We ran HSE06 on r2SCAN+rVV10 geometries on a t-ZrO₂ (001) slab in vacuum (P42/nmc, 2 cation layers) (indices for (a, b, c) = (3.6, 3.6, 5.2) Å, 2 H₂O(ads) per 26 Å² on each side) (remark: not checked against measurements; the film left that phase as it relaxed, and what it became depends on the search; sensitive to the arrangement of H) and found that its magnitude of the vacuum-level offset between the two faces is 0.00 eV.